Compound; System; Method; Remark; Quadrupole coupling eQVzz/h of ⁶⁹Ga [MHz]; Net spin on the atom (in its Voronoi cell) [electrons]
wurtzite GaN; S–vacancy defect pair (S_N–V_Ga), charge +1, spin 3/2, about C3v symmetry, nucleus: Ga with 4 N at 1.94 to 1.95 Å, 3.49 Å from the atom with the most spin, mean of 3 alike; r2SCAN on HSE06 geometries; the ground state is unsure; 2.24; -0.001